Simulation summary

We ran rev-vdW-DF2 on gaseous Gd(hmds)(C5Me5)2 (from the crystal, s.g. P$\bar{3}$, 6 f.u./primitive cell, hypothetical packing copied from the La compound) and found that its permanent electric dipole moment (μ) is 1.91 D, its Gd-N bond length (avg.) is 2.292 angstrom and its Gd-C bond length (avg.) is 2.715 angstrom.